DFT results

| formula | symmetry | case | method | remark | calculated band gap in the photodiode [eV] |
|---|---|---|---|---|---|
| CsBi5S8 | C2/m | wavelength: 450, thickness: 1500, diameter: 30, bias: 3, gap: HSE06, bands: hse06 | HSE06, with r2SCAN's spin-orbit correction | - | 1.13 |
| monoclinic ZnGa₂TeSe₃ | P2/m | wavelength: 980, thickness: 1500, diameter: 30, bias: 3, gap: HSE06, bands: semilocal | HSE06, with r2SCAN's spin-orbit correction | - | 1.13 |
| monoclinic caesium hexachloroniobate(V) | C2/c | - | HSE06, with r2SCAN's spin-orbit correction | - | 3.38 |
| orthorhombic Dy₃AlS₆ | Cmc2₁ | wavelength: 355, thickness: 2000, diameter: 80, bias: 5, gap: HSE06, bands: semilocal | HSE06, without spin-orbit coupling | 4f levels left out | 3.17 |